First-principles data

r2SCAN predicts that BaPt2 in P6/mmm has an interband ε_2 at 3 eV of 15 and an interband ε_2 at 5 eV of 5.2.

r²SCAN+rVV10 gives Cu2HfLi2Te4 in C2/m an interband ε_2 at 0.5 eV of 2.3, an interband ε_2 at 0.75 eV of 2.0, an interband ε_2 at 1 eV of 2.0, an interband ε_2 at 1.25 eV of 2.8, an interband ε_2 at 1.5 eV of 7.5 and an interband ε_2 at 2 eV of 11.

r²SCAN+rVV10 predicts that Ba4BrSe3 in I4/mmm has an interband ε_2 at 0.5 eV of 2.6, an interband ε_2 at 0.75 eV of 0.62, an interband ε_2 at 1 eV of 0.24, an interband ε_2 at 1.25 eV of 0.09, an interband ε_2 at 1.5 eV of 0.08 and an interband ε_2 at 2 eV of 0.02.

r2SCAN gives YAg3Al2 in Cmcm an interband ε_2 at 0.5 eV of 71, an interband ε_2 at 0.75 eV of 48, an interband ε_2 at 1 eV of 36, an interband ε_2 at 1.25 eV of 27, an interband ε_2 at 1.5 eV of 25 and an interband ε_2 at 2 eV of 17.

r2SCAN gives NiPdTiZn in I-4m2 an interband ε_2 at 3 eV of 18 and an interband ε_2 at 5 eV of 7.8.

r²SCAN+U+rVV10 gives CuO4Ru in I41/a an interband ε_2 at 0.5 eV of 12, an interband ε_2 at 0.75 eV of 4.6, an interband ε_2 at 1 eV of 6.8, an interband ε_2 at 1.25 eV of 7.5, an interband ε_2 at 1.5 eV of 7.3 and an interband ε_2 at 2 eV of 11.

r2SCAN predicts that AuIr4Y5 in P4/mmm has an interband ε_2 at 0.5 eV of 96, an interband ε_2 at 0.75 eV of 67, an interband ε_2 at 1 eV of 49, an interband ε_2 at 1.25 eV of 29, an interband ε_2 at 1.5 eV of 19 and an interband ε_2 at 2 eV of 7.9.

r2SCAN gives CuAg4Ga4 in I4/mmm an interband ε_2 at 0.5 eV of 80, an interband ε_2 at 0.75 eV of 64, an interband ε_2 at 1 eV of 57, an interband ε_2 at 1.25 eV of 54, an interband ε_2 at 1.5 eV of 38 and an interband ε_2 at 2 eV of 20.

r2SCAN predicts that Au5Ga in P21/m has an interband ε_2 at 0.5 eV of 149, an interband ε_2 at 0.75 eV of 81, an interband ε_2 at 1 eV of 43, an interband ε_2 at 1.25 eV of 26, an interband ε_2 at 1.5 eV of 19 and an interband ε_2 at 2 eV of 11.

r2SCAN predicts that BLuPt2 in P6222 has an interband ε_2 at 0.5 eV of 35, an interband ε_2 at 0.75 eV of 36, an interband ε_2 at 1 eV of 40, an interband ε_2 at 1.25 eV of 31, an interband ε_2 at 1.5 eV of 29 and an interband ε_2 at 2 eV of 17.

r2SCAN gives N2Sc3Sn2Zr in P3m1 an interband ε_2 at 3 eV of 12 and an interband ε_2 at 5 eV of 7.8.

r2SCAN predicts that Al2LaMg2 in I4/mmm has an interband ε_2 at 0.5 eV of 30, an interband ε_2 at 0.75 eV of 35, an interband ε_2 at 1 eV of 40, an interband ε_2 at 1.25 eV of 38, an interband ε_2 at 1.5 eV of 26 and an interband ε_2 at 2 eV of 22.

r2SCAN predicts that Pt4Sn12Sr in Im-3 has an interband ε_2 at 0.5 eV of 154, an interband ε_2 at 0.75 eV of 84, an interband ε_2 at 1 eV of 51, an interband ε_2 at 1.25 eV of 28, an interband ε_2 at 1.5 eV of 17 and an interband ε_2 at 2 eV of 18.

r2SCAN predicts that MgZr7 in Fm-3m has an interband ε_2 at 3 eV of 16 and an interband ε_2 at 5 eV of 6.6.

r2SCAN gives Ga4Pd3RhY2 in P-4m2 an interband ε_2 at 3 eV of 6.3 and an interband ε_2 at 5 eV of 6.1.

r2SCAN gives AgAlAu6Sr2 in C2/m an interband ε_2 at 3 eV of 5.7 and an interband ε_2 at 5 eV of 4.6.

r2SCAN gives IrMnZn2 in Fm-3m an interband ε_2 at 0.5 eV of 36, an interband ε_2 at 0.75 eV of 25, an interband ε_2 at 1 eV of 28, an interband ε_2 at 1.25 eV of 31, an interband ε_2 at 1.5 eV of 28 and an interband ε_2 at 2 eV of 21.

r2SCAN gives LaNiSb2 in P4/nmm an interband ε_2 at 0.5 eV of 77, an interband ε_2 at 0.75 eV of 45, an interband ε_2 at 1 eV of 26, an interband ε_2 at 1.25 eV of 15, an interband ε_2 at 1.5 eV of 12 and an interband ε_2 at 2 eV of 12.

r2SCAN gives Ti4ZnSnC2 in P-6m2 an interband ε_2 at 0.5 eV of 46, an interband ε_2 at 0.75 eV of 44, an interband ε_2 at 1 eV of 47, an interband ε_2 at 1.25 eV of 27, an interband ε_2 at 1.5 eV of 19 and an interband ε_2 at 2 eV of 16.

r2SCAN gives CeMg3 in Fm-3m an interband ε_2 at 0.5 eV of 25, an interband ε_2 at 0.75 eV of 33, an interband ε_2 at 1 eV of 27, an interband ε_2 at 1.25 eV of 25, an interband ε_2 at 1.5 eV of 22 and an interband ε_2 at 2 eV of 21.

r2SCAN gives SrNiRhP2 in I-4m2 an interband ε_2 at 3 eV of 7.7 and an interband ε_2 at 5 eV of 6.1.

r2SCAN gives In4IrLa2Rh in Amm2 an interband ε_2 at 0.5 eV of 53, an interband ε_2 at 0.75 eV of 30, an interband ε_2 at 1 eV of 18, an interband ε_2 at 1.25 eV of 17, an interband ε_2 at 1.5 eV of 20 and an interband ε_2 at 2 eV of 20.

r2SCAN gives Sc2Au6Zn in P42/mnm an interband ε_2 at 0.5 eV of 77, an interband ε_2 at 0.75 eV of 76, an interband ε_2 at 1 eV of 52, an interband ε_2 at 1.25 eV of 39, an interband ε_2 at 1.5 eV of 26 and an interband ε_2 at 2 eV of 14.

r2SCAN gives BaGaInPd2 in P4/nmm an interband ε_2 at 0.5 eV of 70, an interband ε_2 at 0.75 eV of 46, an interband ε_2 at 1 eV of 30, an interband ε_2 at 1.25 eV of 23, an interband ε_2 at 1.5 eV of 25 and an interband ε_2 at 2 eV of 10.

r2SCAN gives Hf2InN in R-3m an interband ε_2 at 0.5 eV of 27, an interband ε_2 at 0.75 eV of 23, an interband ε_2 at 1 eV of 27, an interband ε_2 at 1.25 eV of 26, an interband ε_2 at 1.5 eV of 25 and an interband ε_2 at 2 eV of 24.

r2SCAN predicts that IrMg8Ni2 in C2/m has an interband ε_2 at 3 eV of 12 and an interband ε_2 at 5 eV of 4.2.

r2SCAN gives AgBa6In5 in Cmmm an interband ε_2 at 3 eV of 4.8 and an interband ε_2 at 5 eV of 3.6.

r2SCAN predicts that AgMg11Y in C2/m has an interband ε_2 at 3 eV of 6.6 and an interband ε_2 at 5 eV of 1.4.

r²SCAN+rVV10 predicts that EuIn2P2 in P63/mmc has an interband ε_2 at 0.5 eV of 7.6, an interband ε_2 at 0.75 eV of 5.5, an interband ε_2 at 1 eV of 6.9, an interband ε_2 at 1.25 eV of 6.3, an interband ε_2 at 1.5 eV of 3.1 and an interband ε_2 at 2 eV of 2.8.

r2SCAN predicts that InRh2Zr in Fm-3m has an interband ε_2 at 3 eV of 20 and an interband ε_2 at 5 eV of 11.

r2SCAN predicts that Nb5Te in Cmmm has an interband ε_2 at 3 eV of 20 and an interband ε_2 at 5 eV of 13.

r2SCAN gives RhAgZn4 in C2/m an interband ε_2 at 0.5 eV of 50, an interband ε_2 at 0.75 eV of 44, an interband ε_2 at 1 eV of 31, an interband ε_2 at 1.25 eV of 21, an interband ε_2 at 1.5 eV of 17 and an interband ε_2 at 2 eV of 13.